{"compound": "Na3Cu2AuC6", "space_group": "C2/m", "method": "HSE06", "mean atomic volume [Å³ per atom]": 18.0}
{"compound": "CsNbI6", "space_group": "R-3m", "method": "r2SCAN", "heat of formation [eV/atom]": -1.00}
{"compound": "Cs2Ga2As2O", "space_group": "C2/m", "method": "PBEsol", "electron effective mass [m0]": 0.27}
{"compound": "Ca2MgSe3", "space_group": "P-3m1", "method": "PBEsol", "bulk modulus B_0 [GPa]": 56}
{"compound": "wurtzite InAs", "space_group": "P63mc", "system": "-3% biaxial strain in the (0001) plane", "method": "r2SCAN", "lattice strain Δd/d_0 of the (0001) planes [%]": 1.641}
{"compound": "TiNb2Mo", "space_group": "Fm-3m", "method": "r²SCAN+rVV10", "mean atomic volume [Å³ per atom]": 16.9}
{"compound": "Li2Hg2PSb", "space_group": "R3m", "method": "rSCAN", "near-Fermi-level density of states (DOS, window half-width ≈ 0.2 eV) [states/eV per atom]": 0.065}
{"compound": "In3GaTe6", "space_group": "R3", "method": "PBEsol", "remark": "without LO-TO splitting", "highest-frequency Γ mode without LO–TO splitting [cm⁻¹]": 156}
{"compound": "SrCaO2", "space_group": "R-3m", "method": "PBEsol", "hole conductivity effective mass (directional harmonic mean) [m0]": 0.809, "G_Hill [GPa]": 66.96, "Young's modulus E in the Hill approximation [GPa]": 165.1, "elastic stiffness constant C11 [GPa]": 187.4, "elastic stiffness constant C12 [GPa]": 58.96}
{"compound": "TaRhNi4", "space_group": "F-43m", "system": "+0.75% biaxial strain in the (001) plane", "method": "SevenNet-0 (machine-learned potential)", "mean atomic volume [Å³ per atom]": 12.3}
{"compound": "InGaAlSb3", "space_group": "Cmc2_1", "method": "r2SCAN", "remark": "without LO-TO splitting", "highest-frequency Γ mode without LO–TO splitting [cm⁻¹]": 313}
{"compound": "Ir2Pt", "space_group": "I4/mmm", "method": "OFR2", "mean atomic volume [Å³ per atom]": 14.5}